- Co8RhSe8 (#225): r²SCAN per-atom electron population of the occupied Co(3d) states 7.8, centre of gravity of the occupied Co 3d states with respect to the Fermi energy -2.13 eV, per-atom electron population of the occupied Rh(4d) states 8.2, centre of gravity of the occupied Rh 4d states with respect to the Fermi energy -2.97 eV, per-atom electron population of the occupied Se(4p) states 4.5, centre of gravity of the occupied Se 4p states with respect to the Fermi energy -4.81 eV
- CaRuIrAs2 (#119): r²SCAN per-atom electron population of the occupied Ru(4d) states 7.4, centre of gravity of the occupied Ru 4d states with respect to the Fermi energy -2.75 eV, per-atom electron population of the occupied Ir(5d) states 8.0, centre of gravity of the occupied Ir 5d states with respect to the Fermi energy -3.54 eV, per-atom electron population of the occupied As(4s) states 1.7, centre of gravity of the occupied As 4s states with respect to the Fermi energy -12.23 eV
- Tl2Zr(AsO4)2 (#147): r²SCAN per-atom electron population of the occupied As(4s) states 0.5, arsenic 4s band centre (filled states only, valence band top at zero) -8.21 eV, per-atom electron population of the occupied As(4p) states 1.2, arsenic 4p band centre (filled states only, valence band top at zero) -4.70 eV, per-atom electron population of the occupied O(2p) states 4.9, oxygen 2p band centre (filled states only, valence band top at zero) -2.26 eV
- magnesium aluminium oxide (MgAl2O4) (#156): r²SCAN per-atom electron population of the occupied Al(3p) states 0.7, aluminum 3p band centre (filled states only, valence band top at zero) -3.56 eV, per-atom electron population of the occupied O(2p) states 5.3, oxygen 2p band centre (filled states only, valence band top at zero) -2.42 eV
- Pt12InSn3 (#123): r²SCAN per-atom electron population of the occupied Sn(5s) states 1.4, centre of gravity of the occupied Sn 5s states with respect to the Fermi energy -8.12 eV, per-atom electron population of the occupied Sn(5p) states 2.4, centre of gravity of the occupied Sn 5p states with respect to the Fermi energy -5.37 eV
- Sc4FePt (#15): r²SCAN per-atom electron population of the occupied Sc(3d) states 1.8, centre of gravity of the occupied Sc 3d states with respect to the Fermi energy -1.67 eV, per-atom electron population of the occupied Fe(3d) states 6.9, centre of gravity of the occupied Fe 3d states with respect to the Fermi energy -2.08 eV, per-atom electron population of the occupied Pt(5d) states 9.0, centre of gravity of the occupied Pt 5d states with respect to the Fermi energy -3.86 eV
- Zr2InC MAX phase (#194): r²SCAN per-atom electron population of the occupied C(2p) states 3.3, centre of gravity of the occupied C 2p states with respect to the Fermi energy -3.18 eV
- dititanium nitride (Ti2N) (#164): r²SCAN per-atom electron population of the occupied Ti(3d) states 2.7, centre of gravity of the occupied Ti 3d states with respect to the Fermi energy -1.97 eV, per-atom electron population of the occupied N(2p) states 4.2, centre of gravity of the occupied N 2p states with respect to the Fermi energy -5.24 eV
- La5Pt2Si2 (#64): r²SCAN per-atom electron population of the occupied Si(3p) states 2.9, centre of gravity of the occupied Si 3p states with respect to the Fermi energy -2.01 eV
- La2IrPtZn4 (#38): r²SCAN per-atom electron population of the occupied La(5d) states 2.6, centre of gravity of the occupied La 5d states with respect to the Fermi energy -2.69 eV, per-atom electron population of the occupied La(4f) states 0.2, centre of gravity of the occupied La 4f states with respect to the Fermi energy -1.83 eV, per-atom electron population of the occupied Ir(5d) states 8.4, centre of gravity of the occupied Ir 5d states with respect to the Fermi energy -2.47 eV
- Sc3Zr3MnAs2 (#189): r²SCAN per-atom electron population of the occupied Sc(3d) states 1.9, centre of gravity of the occupied Sc 3d states with respect to the Fermi energy -1.46 eV, per-atom electron population of the occupied Zr(4d) states 3.2, centre of gravity of the occupied Zr 4d states with respect to the Fermi energy -1.65 eV, per-atom electron population of the occupied Mn(3d) states 5.7, centre of gravity of the occupied Mn 3d states with respect to the Fermi energy -2.48 eV
- CaTe2O5 (P21/c): r²SCAN per-atom electron population of the occupied Te(5s) states 1.3, tellurium 5s band centre (filled states only, valence band top at zero) -7.90 eV, per-atom electron population of the occupied Te(5p) states 1.9, tellurium 5p band centre (filled states only, valence band top at zero) -3.85 eV, per-atom electron population of the occupied O(2p) states 5.1, oxygen 2p band centre (filled states only, valence band top at zero) -2.20 eV